Simulation summary

Task: estimate the r2SCAN+D3(BJ) result for beta-gallium selenide.
Answer: lowest zone-center optical phonon frequency (negative if imaginary) 17.91 cm^-1

Task: estimate the PET-OMAD-S (machine-learned potential) result for AgCu8 (I4/mmm) (+0.8% isotropic strain within the (001) plane).
Answer: lowest zone-center optical phonon frequency (negative if imaginary) 62.20 cm^-1

Task: estimate the HSE06 result for KCl (Cmcm).
Answer: computed electronic band gap 6.01 eV
Measurements on KCl (phase not stated) find a band gap of 8.5 eV (77 K).

Q: What does LDA give for SrGa4O7 (C2/c)?
A: The computed Eg^dir is 2.505 eV.

Task: estimate the r²SCAN result for beta-cristobalite silica (I-42d) (+2% [100] uniaxial strain).
Answer: energy relative to the unstrained structure 0.666 meV atom⁻¹ and stress along the uniaxial loading direction (positive for tension) 1.266 GPa

Q: What does r²SCAN give for ZnAlAsSe (R3m) (remark: without LO-TO splitting)?
A: The ω_max(Γ) is 366 cm^-1.

Task: estimate the HSE06 result for Ta2NbRu (P4/mmm).
Answer: atomic volume 16.5 Å³/atom

Task: estimate the PBEsol result for Pt2B (Fm-3m).
Answer: atomic volume 12.7 Å³/atom

Task: estimate the r²SCAN result for Mg2SnSiN4 (I-42m) (2 GPa).
Answer: lowest zone-center optical phonon frequency (negative if imaginary) 211.4 cm^-1, one-third of the trace of the high-frequency dielectric tensor 4.905, zero-frequency electronic refractive index (directional average) 2.215 and birefringence (ne − no) -0.172

Task: estimate the r²SCAN result for NiMnCr4Se8 (F-43m) (remark: doubtful).
Answer: atomic volume 20.6 Å³/atom

Q: What does PBEsol give for Ca2ScBiO6 (R-3)?
A: The static dielectric constant is 25.9.

Task: estimate the r²SCAN result for LuScAu2O6 (P2/m).
Answer: ΔEf -1.95 eV atom⁻¹

Task: estimate the r²SCAN result for LiVCoAl (F-43m) (-2.4% isotropic strain within the (001) plane).
Answer: energy relative to the unstrained structure 12.63 meV atom⁻¹ and average in-plane normal stress (+ tensile, − compressive) -7.358 GPa

Task: estimate the PBEsol result for InGaSTe (Pm).
Answer: atomic volume 25.8 Å³/atom

Q: What does PBEsol give for alpha-titanium (P63/mmc) (-1.2% isotropic strain within the (10-10) plane) (remark: without LO-TO splitting)?
A: The ω_max(Γ) is 210 cm^-1.

Q: What does M06-SX give for CsPdBr3 (C2/m)?
A: The computed electronic band gap is 3.14 eV.

Q: What does PBEsol give for Cs2SrSn2S4 (C2/m)?
A: The electron band mass is 0.41 m0.

Task: estimate the PET-MAD-S 1.6+D3(BJ) (machine-learned potential) result for LaAuO2 (P63/mmc).
Answer: atomic volume 19.1 Å³/atom

Task: estimate the LDA result for K2CdTiO4 (I-4).
Answer: ΔEf -2.33 eV atom⁻¹

Q: What does SCAN+rVV10 give for aluminum antimonide (P42/mnm) (uniaxially strained by -1.5% along [110], zero transverse strain)?
A: The computed electronic band gap is 0.89 eV.
As measured, unstrained AlSb (sphalerite, F-43m) has a band gap of 1.58 eV (300 K, indirect).

Q: What does SevenNet-0 (machine-learned potential) give for LaY2HfO (P4/mmm) (remark: doubtful: it relaxed to a cell whose proportions differ from the given one's by over 8%)?
A: The ΔEf is -1.03 eV atom⁻¹.

Task: estimate the LDA result for Na2HgSiS4 (I-42m) (-1.5% [110] uniaxial strain).
Answer: energy relative to the unstrained structure 1.166 meV atom⁻¹ and stress along the uniaxial loading direction (positive for tension) -0.994 GPa

Q: What does PBEsol+D3(BJ) give for sodium zinc arsenate (I-4) (+2% [100] uniaxial strain)?
A: The computed electronic band gap is 3.00 eV.

Task: estimate the r²SCAN result for Rb2InSbTe4 (P2/m).
Answer: electron band mass 0.34 m0